Simulation summary

Formula & Symmetry & System & Method & Lowest static phonon frequency in the supercell at 300 K (SCPH, r2SCAN-corrected potential) [cm^-1] & Static frequency of the softest cell-doubling mode at 300 K (SCPH, r2SCAN-corrected potential) [cm^-1] & Static frequency of the lowest Γ-point optical phonon at 300 K from SCPH with an r2SCAN-corrected potential [cm^-1] & SCPH static frequency of the lowest Γ-point optical mode (if polar) at 300 K with an r2SCAN-corrected MLIP [cm^-1] & Anharmonicity measure σ including zero-point motion at 300 K from SCPH with an r2SCAN-corrected potential & Equilibrium volume at 300 K (SCPH, r2SCAN-corrected MLIP) [Å³/atom] \\
\hline
Be2As2O7 & P-1 & temperature: 300 & self-consistent phonons (a learned potential corrected by r2SCAN, on DFT's structure as the potential relaxed it when warm) & 124 & 135 & 202 & 202 & 0.20 & 8.81 \\
rhombohedral BiGaO3 & R3c & temperature: 300 & self-consistent phonons (a learned potential corrected by r2SCAN, on DFT's structure as the potential relaxed it when warm) & 34 & 49 & 77 & 77 & 0.27 & 12.27 \\